{"compound": "interstitial H near the Al₂O₃/GaAs(001) interface, the GaAs being As-terminated", "system": "4.4 Å into the amorphous Al2O3 from interface 1, the upper As-terminated (001) face of GaAs against Al2O3, bonded to 1 O at charge +1, bonded to 1 Al at charge -1", "method": "HISS", "remark": "one site in one model; its depth differs with its charge; the same calculation in HSE06 missed its lab check", "+1/-1 trap level above the GaAs valence band edge [eV]": 0.29}
{"compound": "near-interface V_Ga at HfO₂/GaAs(110)", "system": "3.3 Å into the GaAs from interface 2, the lower (110) face of GaAs against HfO2, at a site bonded to 4 As", "method": "TASK", "remark": "one site in one model; a metastable level in HSE06; the defect moves or rebonds away from this site; includes a wider rearrangement of the stack; not converged with the cell's size; the same calculation in HSE06 missed its lab check", "+3/+2 trap level above the GaAs valence band edge [eV]": 0.24}
{"compound": "As vacancy in the interfacial region of pseudomorphic Al₀.₂₅Ga₀.₇₅As on GaAs(001)", "system": "3.5 Å into the GaAs from interface 1, at a site bonded to 4 Ga", "method": "r2SCAN", "remark": "one site in one model; the defect moves or rebonds away from this site; not converged with the cell's size; the same calculation in HSE06 missed its lab check", "-1/-3 trap level above the GaAs valence band edge [eV]": 0.62}